DFT results

We ran r2SCAN on the aluminum-hydrogen pair (Al_Si–Hᵢ) in c-elemental silicon (charge 0, Cs symmetry, atom: the defect's Al, with 1 H and 3 Si as neighbours) and found that its largest principal self-force constant with all other atoms frozen is 13.9 eV/Å², its on-site force constant along the intermediate principal axis (all other atoms fixed) is 13.7 eV/Å² and its on-site force constant along the softest direction (all other atoms fixed) is 7.48 eV/Å².